- ThIrP (I41md), (112) surface: r²SCAN ΔE_ads of undissociated CH4 at the r²SCAN level -0.22 eV
- TmCuPb (F-43m, #216), (100) slab: r²SCAN ΔE_ads of undissociated CH4 at the r²SCAN level -0.14 eV
- ThIrIn (P-62m, #189), (11-21) slab: r²SCAN ΔE_ads of undissociated CH4 at the r²SCAN level -0.21 eV, CH4 dissociated-state energy with the fragments next to each other (r2SCAN meta-GGA) 0.29 eV
- Rh14Cu6Sn9 (C2/m), (001) surface: r²SCAN ΔE_ads of undissociated CH4 at the r²SCAN level -0.17 eV
- NdNi2Sb2 (P4/nmm, #129), (100) slab: r²SCAN ΔE_ads of undissociated CH4 at the r²SCAN level -0.24 eV
- Th3Pd4Cu4 (Immm, #71), (011) slab: r²SCAN ΔE_ads of undissociated CH4 at the r²SCAN level -0.21 eV
- AcCuPb (P6_3/mmc, #194), (10-12) slab: r²SCAN ΔE_ads of undissociated CH4 at the r²SCAN level -0.20 eV
- LuCuGe (Pnma, #62), (101) slab: r²SCAN ΔE_ads of undissociated CH4 at the r²SCAN level -0.24 eV